Calculated properties

| crystal | symmetry | case | functional | atomic volume [A^3/atom] |
|---|---|---|---|---|
| Cd₆S₅Te | R3, #146 | ε_[11̄00] = +0.5%, uniaxial | DFT-PBEsol | 26.2 |
| Ni₂AuIn₄ | R3̄m, #166 | - | SevenNet-l3i5 (machine-learned potential) | 20.4 |
| MoCr₄Al | F4̄3m, #216 | - | optPBE-vdW | 12.9 |
| UPd₄Al | F4̄3m, #216 | - | rMS-RPBEl | 16.9 |
| TiNb₂WC₄ | R3m, #160 | - | PET-OMAD-S (machine-learned potential) | 10.5 |
| YSi₃ | Cmcm, #63 | pressure: 2 GPa | PET-OMat-S (machine-learned potential) | 18.6 |
| MoTlBr₆ | Fm3̄m, #225 | - | WC | 46.1 |
| GaAl₇Sb₂As₆ | Pm, #6 | - | DFT-PBEsol | 24.4 |
| cadmium aluminate | Imma, #74 | under biaxial strain of +4.5% in the (001) plane | DFT (r2SCAN) | 11.1 |
| YPd2Zn | R-3m | - | PET-OMAD-S (machine-learned potential) | 18.0 |
| KGaSnS₄ | I4̄, #82 | - | SCAN | 28.1 |
| Ag2SnS2Te | Cmc21 | - | DFT-PBEsol | 26.2 |